Simulation summary

| Compound | Symmetry | System | expt. | Method | Remark | Result |
|---|---|---|---|---|---|---|
| S2 Ta1 Te2 W1 | #8 | free-standing 2D crystal, 2 layers | - | vdW-DF-cx | - | calculated band gap 0.00 eV |
| Cd2AsBr | P3m1 | (11-20) surface, 4.4 Å film | - | PBE+D3(BJ) | doubtful: it includes the strain energy of another functional's geometry | surface energy 0.29 J/m2 |
| Pt2 Te8 Ti1 Zr1 | #10 | - | - | LDA | - | density of states within about 0.4 eV of the Fermi level 0.432 states/eV per atom |
| ordered Si0.875Ge0.125 | #215 | - | - | PET-OMat-S (machine-learned potential) | - | volume 20.8 Å³/atom |
| Al1 F1 O1 | #59 | free-standing 2D crystal, 1 layer | - | PBE+D3(BJ) | - | mean distance to the nearest neighbour 1.859 Å; height between the outermost atoms 4.067 Å; lattice constant a 2.855 Å; lattice constant b 3.671 Å |
| ordered W0.5Mo0.5Se2 | #2 | Sb substitutional on Mo, 1 in 4 | - | PBE+D3(BJ) | doubtful | net spin moment of the cell 1 μB |
| orthorhombic tridymite (SiO2) | #20 | (110) surface, 13.0 Å film | SiO2 (phase not stated): mean surface energy 0.2577 J/m² (powder, filler surface in air, sum of dispersion and polar components, gravimetric wetting measurement) | PBEsol | - | surface energy 1.84 J/m2 |
| hexagonal antiperovskite Ba3NBi(10-10) surface | - | 20.2 Å film | - | PET-MAD-S 1.6 (machine-learned potential) | - | surface energy 0.41 J/m2 |
| ordered Ta0.5Nb0.5N | #5 | - | - | LDA | doubtful | hole mass (harmonic mean over directions) 0.772 m_e |
| w-InN(10-10) surface | - | 9.3 Å film | bulk InN (wurtzite, P63mc): band gap 0.7 eV (298 K, approximate) | HSE06 | - | calculated band gap 0.98 eV |
| rock-salt HfN | - | C substitutional on N, 1 in 16 | - | PBE | - | density of states within about 0.4 eV of the Fermi level 0.296 states/eV per atom |
| ordered AlAs0.5Sb0.5 | #160 | neutral Al antisite on the Sb site, 28-atom cell | - | PBE | - | calculated gap between filled and empty levels 0.000 eV |
| Cd1 Te1 | - | (110) thin film, about 9 Å thick, with S for the outermost Te | - | PBEsol | - | calculated smallest direct gap 0.897 eV |
| Mg5 Pb1 Se4 Te2 | #8 | - | - | PBEsol | doubtful | hole mass (harmonic mean over directions) 1.588 m_e |
| Mn6 Sn6 Y1 | #191 | - | - | revPBE | - | net moment 1.01 μB/atom |
| B6 Y1 | #221 | neutral vacant B site, 28-atom cell, Y-rich | - | SevenNet-0 (machine-learned potential) | - | defect formation energy 0.53 eV |